Calculated properties

We ran r2SCAN on the (01$\bar{1}$8) surface of SrTa$_{2}$N$_{2}$ in R$\bar{3}$m, #166 and found that its work function φ is 2.7 eV.
We ran r2SCAN on MnFe$_{3}$Si$_{4}$ in Im$\bar{3}$m, #229 and found that its heat of formation is -0.3 eV atom⁻¹.